DFT-LDA run on Se3TeW2 [Pmm2, #25], point defect Sb_Te, site fraction 1/4 (remark: doubtful: it includes the strain energy of another functional's geometry) finished: energy of substitution = 1.3 eV